Calculated properties

We ran DFT-r2SCAN on Ca2C2I (P-1) and found that its average net Bader charge per Ca atom is 1.46 e, its average net Bader charge per C atom is -1.03 e and its average net Bader charge per I atom is -0.85 e.
When Zr2CBi (R3m) is calculated with DFT-r2SCAN, the average net Bader charge per Zr atom is 1.58 e, the average net Bader charge per C atom is -2.23 e and the average net Bader charge per Bi atom is -0.93 e.
We ran r2SCAN+rVV10 on Ag2 Sn1 Te3 (#44) and found that its average net Bader charge per Ag atom is 0.13 e, its average net Bader charge per Sn atom is 0.78 e and its average net Bader charge per Te atom is -0.35 e.
When Mn1 Pt2 Zr1 (#139) is calculated with DFT-r2SCAN, the average net Bader charge per Zr atom is 1.77 e, the average net Bader charge per Mn atom is 0.75 e and the average net Bader charge per Pt atom is -1.26 e.